Computed values

Y2TeS in R3m by HSE06 → DOS near EF (about ±0.2 eV) 0.148 states/eV per atom
GaTa₄GeC₂(112̄0) surface in P6̄m2, 7.9 Å thick by PBEsol → DOS near EF (about ±0.2 eV) 0.527 states/eV per atom
AlInPd₂Ba(100) surface in P4/nmm, 6.8 Å thick by r2SCAN+rVV10 → DOS near EF (about ±0.2 eV) 0.523 states/eV per atom
NbTiHf₂N₄(100) surface in I4̄m2, 6.6 Å thick by HSE06 → DOS near EF (about ±0.2 eV) 0.285 states/eV per atom